At the r²SCAN+D4 level, C5H8Te3 in C2/c shows a harmonic average of the effective mass of holes over crystal directions of 1.462 m_0.

According to GFN1-xTB (tight binding), C4Si in R3m (+1.2% uniaxial strain along [0001]) has a harmonic average of the effective mass of holes over crystal directions of 0.932 m_0.

At the optB88-vdW level, CsPo in Pbam (under biaxial strain of +1% in the (001) plane) shows a harmonic average of the effective mass of holes over crystal directions of 0.606 m_0.

According to MVS, cubic Ba2BiO6Ta in Fm-3m (at p = 5 GPa) has a harmonic average of the effective mass of holes over crystal directions of 0.347 m_0.